Computed values

Formula & System & Method & Shortest bond from adsorbate Rh to surface Rh [Å] & Nearest-neighbour C_ads–Rh_surf distance [Å] & Nearest-neighbour O_ads–Rh_surf distance [Å] & Nearest-neighbour H_ads–Rh_surf distance [Å] & r_max(C–C), adsorbate-internal bonds [Å] & Rh-O bond length of the adsorbed species [Å] \\
\hline
Rh(acac)(cod) adsorbed on Rh(211) precovered with 5.6 CH3 per nm² & 1.78 nm² cell, acac: acetylacetonate, cod: 1,5-cyclooctadiene & rev-vdW-DF2 & 2.68 & 2.12 & 2.08 & 1.90 & 1.54 & 2.32 \\